LAK on r2SCAN geometries run on amorphous In-Ga-Zn oxide (In:Ga:Zn = 2:1:1), O atom (bonded to 3 In and 1 Zn; 3.78 Å from the defect) at an O vacancy holding one H (charge +1; as H on metal; the missing O was bonded to 1 In, 1 Ga and 1 Zn; nearest metals Ga at 1.8 Å, In at 2.3 Å, Zn at 2.6 Å, Ga at 3.3 Å and Zn at 3.5 Å) (remark: such values missed their lab check; a learned potential made the glass) finished: ¹⁷O quadrupole coupling C_Q (eQV_zz/h) = -2.87 MHz
PBE0-D3(BJ) run on gaseous GaH3(thf), thf: tetrahydrofuran finished: r(Ga-H) between the central atom and the ligand = 1.561 Å, r(Ga-O) between the central atom and the ligand = 2.124 Å, intrinsic atomic orbital (IAO) charge of the central Ga atom = 0.34 e, Bader charge of the central Ga atom = 1.24 e
ωB97M-V//ωB97X-D3(BJ) run on gaseous LaI2(OH), name: hydroxodiiodolanthanum finished: I 5p component of the MO emptied upon vertical ionization = 96 %, root-mean-square (RMS) radius of the orbital from which the electron is removed in vertical ionization = 2.2 Å
r2SCAN meta-GGA run on Al vacancy on Al-terminated L12 Al3Zr(110), bulk-truncated surface, most stable termination (remark: this method missed its lab check on pure metals' adatoms) finished: hopping barrier along [001] = 0.98 eV, sum of formation and migration energies for diffusion along [001], stoichiometric composition at 300 °C = 1.36 eV, hopping barrier across [001] = 1.13 eV, Arrhenius activation energy for diffusion (formation + migration) at right angles to [001], stoichiometric material at 300 °C = 1.51 eV
LAK on r2SCAN geometries run on amorphous InGaZnO4 of low density (5.24 g/cm³), O atom (bonded to 1 In, 1 Ga and 1 Zn; 3.84 Å from the defect) at interstitial H (charge -1; as H on metal; nearest metals In at 1.8 Å, Zn at 2.0 Å, Zn at 2.4 Å, Zn at 2.5 Å and In at 3.2 Å) (remark: such values missed their lab check; a learned potential made the glass; usually not the lowest form at this charge) finished: ¹⁷O quadrupole coupling C_Q (eQV_zz/h) = 4.46 MHz
DFT (PBEsol) run on charge-compensated Ca-doped tetragonal Hf0.5Zr0.5O2 (P42/nmc) with Ca on 3.12% of cation sites and vacancies on 1.56% of O sites, ε_xx = ε_yy = -3% referred to the polar phase's (001) plane, this phase's own lowest-energy orientation, one SQS realization, Zr16Hf15CaO63 (remark: the same calculation in r2SCAN+rVV10 missed its lab check) finished: average clamped static dielectric constant = 44.8, out-of-plane static dielectric constant at fixed strain, with the fourfold axis along the film normal = 19.9, minimum principal static dielectric constant (clamped, constant strain) = 19.8, intermediate principal static dielectric constant (strain-clamped) = 47.9, highest principal component of the static clamped-strain permittivity = 66.6
LAK ΔSCF on r2SCAN geometries run on amorphous indium gallium zinc oxide with an atomic ratio of In:Ga:Zn = 3:1:2, O atom (neighbours Ga at 1.87 Å (which has 4 O), Zn at 2.19 Å (4 O), In at 2.31 Å (5 O), In at 2.35 Å (5 O); 2.79 Å from the defect) at an O vacancy (charge +2; the missing O was bonded to 3 In and 1 Zn; nearest metals In at 2.4 Å, In at 2.4 Å, In at 2.4 Å, Zn at 2.9 Å and In at 3.2 Å) (remark: not checked against measurements; a learned potential made the glass; without the cell's charged background, about 0.2 eV higher per unit of positive charge) finished: O 1s core-level binding energy shift relative to the O average in the defect-free film = 0.29 eV
rev-vdW-DF2 run on SiH3OC(CH3)(CHC(CH3)(O))* on mixed Co/Si-terminated CoSi(100) (remark: this method missed its lab check on binding energies; a lower, chelated state may have been missed) finished: harmonic-oscillator adsorption free energy at 10 Pa, 200 °C = -1.38 eV, harmonic-oscillator adsorption free energy at 10 Pa, 300 °C = -1.05 eV, harmonic-oscillator adsorption free energy at 10 Pa, 400 °C = -0.73 eV
RPBE on rescaled r2SCAN geometries run on hexagonal AlTi2C [P63/mmc], neutral titanium vacancy, reconstructed geometry, one Al leaves its site to form an antisite Al_Ti, μ_Ti = μ(pure Ti) (remark: not checked against measurements) finished: ΔE_f = 4.20 eV
transition-state theory on r2SCAN+rVV10 run on bare (111) face of platinum, MoCl5 adsorbed on a full inhibitor layer of (dimethylamino)trimethylsilane (bound by SiMe3(NMe2) → SiC5H14N* + ½ H2; 1.8 per nm²), less one molecule per cell,, surface cell area 1.67 nm² (remark: not checked against measurements; with estimated vibrations) finished: Arrhenius activation energy of molecular desorption at 400 °C = 3.63 eV, log10 of the pre-exponential factor for molecular desorption in s⁻¹ at 400 °C = 18.2, log10 k_des (k_des in s⁻¹) for desorption of the intact molecule at 250 °C = -16.8, log10 k_des (k_des in s⁻¹) for desorption of the intact molecule at 400 °C = -9.0, log10 k_des (k_des in s⁻¹) for desorption of the intact molecule at 550 °C = -4.1
optB88-vdW//r2SCAN+rVV10 run on bare (0001) face of ruthenium, reaction Ru(chd)(CO)3 → C9H7O3Ru* + H* (by C-H scission; Ru(chd)(CO)3 = tricarbonyl(1,3-cyclohexadiene)ruthenium) at a full inhibitor layer of pyridine (bound by pyridine → pyridine*; 2.5 per nm²), surface cell area 1.57 nm² (remark: not checked against measurements; the inhibitors move aside, over an unknown barrier) finished: apparent barrier (transition state vs. separated reactants) = 0.97 eV, activation energy E_a referenced to the adsorbed state = 1.76 eV, ΔE_TS, inhibited minus uninhibited surface, each at its best site = 3.11 eV
r2SCAN with HSE06 band edges run on ferroelectric orthorhombic HfO2, bromine replacing oxygen, lattice site of multiplicity 4 and Wyckoff letter a, bonded to 3 Hf and 1 O, bond lengths averaging 2.21 Å (remark: the carriers may be the host's own; a further charge may be stable; this method missed its lab check) finished: only stable charge state = 1 e
ωB97M(2)//PBE0-D3(BJ) run on gas-phase reaction PH2(OEt) → PH3 + MeCHO (remark: not checked against measurements) finished: one-step enthalpy of the transition state relative to the reactants at 298 K = 326.2 kJ mol⁻¹
ωB97M-V/SMD//B3LYP-D4 run on the intermediate in the aqueous cleavage of the Si-O bond of Si(OH)3-OTi(OH)3 (a cluster model of a silicate of Ti) by F⁻, 3 further explicit waters, etchant at 1 mol/L, associative path; at this point: adduct finished: Si-O Wiberg bond order (bond to the leaving group) = 0.57, IAO atomic charge at the Si centre = 1.91 e, leaving-oxygen IAO charge = -0.83 e, Si-F WBO (newly formed bond) = 0.47
transition-state theory on r2SCAN+rVV10 (no better than guessing on published processes) run on natively oxidised molybdenum (modelled by amorphous MoO3 with 4.1 OH per square nanometre) against amorphous SiO2 with 4.1 OH per square nanometre, initial uptake of HfCl4 after the inhibitor 3-hexyne (100 Pa; a full layer wherever it stays), under 10 Pa of precursor (remark: this method missed its lab check on sticking probabilities; first steps on ideal surfaces, not a film's selectivity; one patch of a glass that a learned potential made; the slab has a lower form; this approach missed its lab check on selectivity; uptake on oxidised Mo is rough) finished: log10 of the uptake rate ratio, surface-oxidized Mo versus SiO2, 150 °C = 0.0, log10 of the uptake rate ratio, surface-oxidized Mo versus SiO2, 250 °C = -0.3, log10 of the uptake rate ratio, surface-oxidized Mo versus SiO2, 350 °C = -0.7
r2SCAN+rVV10 run on HfF4(100) with one added HfF4 unit, reaction HfBr3* + F* → HfFBr3(g) at the added Hf atom (originally bonded to 6 F), 1.52 nm² cell (remark: not checked against measurements) finished: etch product desorption energy = 1.84 eV
r2SCAN + T-matrix and Boltzmann transport run on ZB InP, vanadium replacing indium, charge state 0, 2 unpaired spins, defect concentration 1e20 cm⁻³ (remark: this method missed its lab check; leaves out scattering by the defect's spin or reorientation) finished: mean inverse phonon lifetime at 0.5 THz from defect-induced force-constant changes alone = 0.013 ns⁻¹, mean inverse phonon lifetime at 1 THz from defect-induced force-constant changes alone = 0.34 ns⁻¹, mean inverse phonon lifetime at 1.5 THz from defect-induced force-constant changes alone = 3.1 ns⁻¹, mean inverse phonon lifetime at 2 THz from defect-induced force-constant changes alone = 19 ns⁻¹, mean inverse phonon lifetime at 3 THz from defect-induced force-constant changes alone = 19 ns⁻¹
RPBE run on SiH4 adsorbed on bare cubic TaN(100), distorted, coverage 0.65 per nm², intact (remark: distant slab atoms move, so it may depend on the cell's size; the thin slab distorts; the surface is metastable, as it has a lower form; at best metastable, as a reacted form is lower in r2SCAN+rVV10) finished: shortest Si-N bond length between adsorbate and surface = 1.76 Å
DFT (PBEsol) run on an α-In2Se3-type monolayer of Ga2S3, relaxed from a polar start, fourfold metal below and sixfold above (remark: not checked against measurements) finished: valence band edge E_v relative to the vacuum above the top surface = -6.783 eV, CBM energy referenced to the top-surface vacuum level = -5.033 eV
r2SCAN+rVV10//rev-vdW-DF2 run on dissociation of adsorbed CHOH into adsorbed CH and OH on the Si-terminated C54 TiSi2(111) surface (remark: not checked against measurements) finished: reaction energy with each species adsorbed separately = -1.70 eV
r2SCAN meta-GGA run on 180-degree domain wall on (11-20) in R3c-phase LiTaO3, Y domain wall, ε_xx = ε_yy = +1% with z along the polar axis finished: wall thickness 2ξ for a tanh profile = 2.9 Å
PBE0-D3(BJ)//ωB97X-D3(BJ) run on the gas-phase dissociation W(NH2)3 → W(NH2)2 + NH2 (remark: not checked against measurements; a ground state's spin is unsure) finished: bond strength (BDE, 0 K) = 4.08 eV
ωB97M-V//ωB97X-D3(BJ) run on gas-phase dissociation SnCl3(NMe2) → SnCl3 + NMe2 (remark: not checked against measurements) finished: bond strength (BDE, 0 K) = 2.47 eV
r2SCAN meta-GGA run on amorphous In-Ga-O with In:Ga = 3:1, O atom (bonded to 4 In; 3.85 Å from the defect) at interstitial H (charge -1; as a hydroxyl; nearest metals In at 2.6 Å, In at 2.6 Å, In at 3.2 Å, Ga at 3.2 Å and In at 3.3 Å) (remark: not checked against measurements; a learned potential made the glass; it may ionize in a larger cell; metals trap two of the electrons, and in HSE06 such forms are almost never as stable as charge +1; without the cell's charged background, about 0.2 eV higher per unit of positive charge; with the core hole its sign may differ) finished: initial-state O 1s core-level binding energy shift relative to the O average in the defect-free film = -0.23 eV, change in the atom's initial-state O 1s binding energy on introducing the defect = -0.01 eV